Calculated properties

the dissociation of adsorbed RuCl₄ into adsorbed RuCl₃ and Cl on Cl-precovered Ru(0001) (5.9 Cl atoms per nm²) (1.02 nm² cell) was studied in RPBE//rev-vdW-DF2 (remark: the barrier may be too high, as the path starts above the reactants' lowest state; only an estimate, as no saddle converged), where its energy of the transition state less that on the clean surface, both relative to the gas equals 3.95 eV.